r2SCAN+rVV10 run on Ca₃TeO₆ (R-3, No. 148) finished: magnetic moment = 0.00 μ_B/atom